Computed values

| compound | symmetry | functional | remark | enthalpy of formation [eV/atom] |
|---|---|---|---|---|
| tetragonal AuAgIn | I4mm, No. 107 | r2SCAN+SOC | doubtful: it includes the strain energy of another functional's geometry | -0.13 |
| NaCu3ZrSe2S2 | Cmm2 | HSE06 | - | -0.92 |
| tetragonal ordered Cs$_{1.5}$Rb$_{0.5}$PdH$_4$ | P$\bar{4}$, No. 81 | WC | doubtful: it includes the strain energy of another functional's geometry | -0.32 |
| trigonal PbRu$_2$O$_6$ | P$\bar{3}$1m, No. 162 | PBEsol | - | -1.06 |
| orthorhombic ordered CdS$_{0.6}$Se$_{0.4}$ | Immm, No. 71 | r2SCAN | - | -0.71 |
| tetragonal Co$_4$PtNi$_{15}$ | P4/mmm, No. 123 | rVV10 | doubtful: it includes the strain energy of another functional's geometry | 0.03 |
| Ba3CaPd2O6 | C2 | MACE-MPA-0 (machine-learned potential) | - | -2.07 |
| tetragonal BeCd$_2$HgTe$_4$ | I$\bar{4}$2m, No. 121 | PBEsol | - | -0.30 |
| Sc8Hf2Zr | P-1 | PET-OMat-S (machine-learned potential) | - | 0.05 |
| rhombohedral Ti$_4$C$_3$Bi | R$\bar{3}$m, No. 166 | r2SCAN | - | -0.83 |
| Ca8Pd3Au3Zn2 | Fmm2 | optB88-vdW | doubtful: it includes the strain energy of another functional's geometry | -0.73 |
| monoclinic Pb$_4$SnSe$_4$Te | Cm, No. 8 | HSE06 | - | -0.53 |